| Compound | Symmetry | System | Method | Remark | Result |
|---|---|---|---|---|---|
| ReSTe | I-4m2 | Co substituting for Re, 1 in 8 | PET-OMat-S+D3(BJ) (machine-learned potential) | - | substitution energy E_sub 1.28 eV |
| Al3 As2 In3 Sb4 | Cm, no. 8 | - | MACE-MPA-0 (machine-learned potential) | - | Voigt–Reuss–Hill shear modulus 20.20 GPa; VRH Young's modulus 52.87 GPa; Poisson's ratio ν_H in the Hill approximation 0.308; Vickers hardness H_V from an empirical formula 3.051 GPa |
| ordered AlAs0.5Sb0.5 | Pmm2, no. 25 | - | r²SCAN | - | unit-cell parameter a 4.189 angstrom; b lattice parameter 12.63 angstrom; c-axis lattice parameter 5.899 angstrom |
| BaCaAs2 | P-6m2 | - | evGW@r2SCAN | - | calculated band-gap energy 0.92 eV |
| Al3 Ca2 Pt4 Sc1 | P-4m2, no. 115 | - | r²SCAN | - | density of states within about 0.4 eV of the Fermi energy 0.497 states/eV per atom |
| Ba4B2N4O | Cmce | Ge substituting for B, 1 in 8 | GGA-PBEsol | - | substitution energy E_sub 4.00 eV |
| Cr1 H6 Rb3 | Fm-3m, no. 225 | neutral vacancy on the chromium sublattice (V_Cr), 40-atom cell | GGA-PBEsol | - | calculated widest band gap in the vicinity of the Fermi level 1.643 eV; calculated E_LUMO − E_HOMO 0.000 eV |
| As1 Pd2 Se1 | P21/c, no. 14 | - | HSE06 | doubtful: it includes the strain energy of another functional's geometry | enthalpy of formation -0.42 eV atom⁻¹ |
| Cr2 Nb1 W1 | P4/mmm, no. 123 | - | r2SCAN+rVV10 | - | density of states within about 0.4 eV of the Fermi energy 0.616 states/eV per atom |
| HfFeZn4 | F-43m | Ti substituting for Hf, 1 in 4 | PET-OMat-S (machine-learned potential) | - | substitution energy E_sub 0.27 eV |
| ZnB2C8N8 | P-3m1 | sheet, 1 layer | LDA | doubtful: it includes the strain energy of another functional's geometry | enthalpy of formation 0.32 eV atom⁻¹ |
| C5 Mo2 Si3(010) surface | Imm2, no. 44 | 7.6 Å film | MS1 | doubtful: it includes the strain energy of another functional's geometry | surface energy per unit area 1.39 J/m2 |
| Ir3Co | Imm2 | - | r²SCAN | - | total magnetic moment per atom 0.76 μ_B/atom |
| Co1 S3 V1(100) surface | P21/m, no. 11 | 17.5 Å film | r²SCAN | doubtful: the average over energy may be far from the value at the Fermi level itself, and can even change the other way | density of states within about 0.2 eV of the Fermi energy 0.543 states/eV per atom |
| Ba3 Mg4 Zn4 | I-42m, no. 121 | neutral magnesium antisite on the zinc site (Mg_Zn), 33-atom cell, from the pure elements | rev-vdW-DF2 | doubtful: it includes the strain energy of another functional's geometry | defect formation enthalpy ΔH_f 0.36 eV |
| O8 Pb1 Zr3 | I-42m, no. 121 | neutral vacancy on the zirconium sublattice (V_Zr) (4-fold site), 24-atom cell, from the pure elements | r2SCAN+rVV10 | - | defect formation enthalpy ΔH_f 17.07 eV |